Nb4InAlC2 (P-6m2) / r²SCAN / Nb 4d orbital occupancy per atom 4.1 / Nb 4d-band center vs. E_F (occupied states) -3.14 eV / In 5s orbital occupancy per atom 1.0 / In 5s-band center vs. E_F (occupied states) -6.02 eV / In 5p orbital occupancy per atom 2.1 / In 5p-band center vs. E_F (occupied states) -3.35 eV